Within PET-OMat-S+D3(BJ) (machine-learned potential), Rb2KNb3O9 in P3m1 (at 3 GPa) is found to have a mean atomic volume of 13.4 A^3/atom.

tetragonal Ta<sub>3</sub>Cr<sub>2</sub> in No. 139 was studied in HLE17, where its density of states N(E) averaged over approximately E<sub>F</sub> ± 0.2 eV equals 1.076 states/eV per atom.

Within r²SCAN+D3(BJ), CH8N4O4S in P-1 is found to have an a-axis lattice constant of 5.933 Å, a cell length b of 7.327 Å, a lattice constant c of 7.668 Å, a D<sub>calc</sub> of 1.854 g/cm3, an average nearest-neighbor distance of 1.172 Å and a shortest H–neighbor distance in the first coordination shell of 1.011 Å.

Within r²SCAN, cubic MnPt<sub>2</sub>Sb in No. 225 is found to have a min. optical phonon freq. at Γ (imag. as negative) of 59.36 cm⁻¹.